* CaPdCl4 in I4/mcm, lattice fixed to that of CaCuCl4: HSE06 ⟨dNN⟩ 2.406 angstrom, avg. NN distance at the Pd site (4 neighbors) 2.310 angstrom
* MgAu2Ga in Fm-3m, (001) plane strained biaxially by +2.4%: GW (G0W0@PBEsol) density of states N(E) averaged over approximately EF ± 0.2 eV 0.264 states/eV per atom
* Ba2In2O5 in Ima2, uniaxially strained by +1% along [010]: PBEsol (remark: doubtful) hole effective mass (harmonic mean over directions) 0.734 m_0
* NbS in P-6m2: HISS density of states N(E) averaged over approximately EF ± 0.2 eV 0.503 states/eV per atom, average vF 7.205 10⁵ m/s
* HfRhPdZn in I-4m2: HSE06 (remark: doubtful: it includes the strain energy of another functional's geometry) heat of formation -0.93 eV per atom
* CoPtNi2Si4 in Pmm2: PET-OMat-S (machine-learned potential) cell volume per atom 12.4 A^3/atom
* C9H8BrNS in P-1, 0.5 GPa: r²SCANh (remark: doubtful: the cells may differ in a second way, such as a distortion that only some of them made, so their differences needn't come from the stated change) calculated electronic band gap 2.79 eV
* InGaAlP3 in P3m1: PBEsol heat of formation -0.37 eV per atom